First-principles data

crystal  method  density of states within about 0.4 eV of the Fermi level [states/eV per atom]
lautite (AsCuS)  r²SCAN  0.079
maslovite (BiPtTe)  PBEsol  0.458